Simulation summary

the gas-phase oxidative addition TaHCp2 + GeH4 → TaH2(GeH3)Cp2 was studied in ωB97X-D3(BJ), where its Hirshfeld stockholder charge of the first reactant's tantalum atom equals 0.24 e, its bond distance d(Ge–H) (reactant 2, reacting bond) equals 1.53 Å, its second-reactant Mayer bond order for the Ge–H bond that undergoes reaction equals 0.96 and its Ge Hirshfeld charge (reactant 2) equals 0.24 e.